Computed values

Crystal  Case  Functional  Remark  Result
α-Al2O3  Zn–F defect pair (Zn_Al–F_O), charge 0, atom: Zn with 5 O at 1.89 to 2.22 Å and 1 F at 2.36 Å, part of the defect  DFT-r2SCAN  -  Bader charge of Zn (ground state) 1.35 e
α-AlF3 (11-20) surface  ligand transfer F* + Si(CH3)4 → CH3* + SiF(CH3)3, which hands CH3 to a top Al atom (originally bonded to 5 F), cell area 1.39 nm²  r2SCAN+rVV10  -  length of the new C-Al bond in the product 1.93 Å
sublimation 1/2 Ga2(C2H6NO)2(Me)4(s) → GaC4H12NO(g) (C2H6NO has SMILES CN(C)[O-])  molecular solid crystallizing in P21/c, primitive cell containing 2 formula units  rev-vdW-DF2  this method missed its lab check on differences between like compounds  change in zero-point energy on sublimation -7.5 kJ/mol
protonic defect bonded to O at the (010) 180° domain wall of ferroelectric orthorhombic ZrO2 (space group Pca2₁)  locally Pbca wall with tetragonal-mode reversal but no polar-layer shift, moving with O going through the metal plane, one q = +1 defect per 54 Å² of wall, located at (0.25, 0.25, 0.25) in the non-polar parent cell, 4-fold O site  r2SCAN on r2SCAN+rVV10 geometries  not checked against measurements  barrier for the same area of wall without the defect 0.688 eV
lone Sb atom on a free-standing 1H-MoS2 sheet, one layer thick, with Re substituting for one Mo  -  rev-vdW-DF2 on r2SCAN+rVV10 geometries  the same calculation in r2SCAN+rVV10 missed its lab check; may not be converged  energy relative to the free atom (at the transition state for passing through) 4.74 eV; energy relative to an adatom on the pristine sheet (at the transition state for passing through) 5.23 eV
Si-doped m-HfO2 (P21/c), 12.5 cat% Si  stress-free, Hf28Si4O64 SQS supercell, one configuration  DFT-r2SCAN  not checked against measurements; the monoclinic phase is strongly distorted  shortest edge of the pseudocubic cell 5.054 Å; middle edge of the pseudocubic cell 5.079 Å; longest edge of the pseudocubic cell 5.337 Å
W(110) (clean surface)  reaction Hf(NMe2)4 → C8H23HfN4* + H* (by C-H scission; Hf(NMe2)4 = tetrakis(dimethylamido)hafnium) at a full inhibitor layer of hexamethyldisilazane (bound by SiMe3(NHSiMe3) → Si2C6H18N* + ½ H2; 2.0 per nm²), 1.48 nm² surface unit cell, gas-phase pressure of 10 Pa  transition-state theory on rev-vdW-DF2//r2SCAN+rVV10  not checked against measurements; a product has no bond to the surface, and might desorb; an unconfirmed saddle; assumes that the H is carried off; the inhibitors move aside, over an unknown barrier; with estimated vibrations  log10 of the net rate per site in s⁻¹, ignoring competing reactions (150 °C) -15.5; log10 of the net rate per site in s⁻¹, ignoring competing reactions (250 °C) -13.9; log10 of the net rate per site in s⁻¹, ignoring competing reactions (350 °C) -12.7
gaseous Nb(NtBu)H2⁺  triplet, rearranged, cation of: (tert-butylimido)dihydridoniobium  B2GP-PLYP-D3(BJ)//ωB97X-D3(BJ)  a ground state's spin is unsure  electronic energy of the singlet relative to the triplet -0.32 eV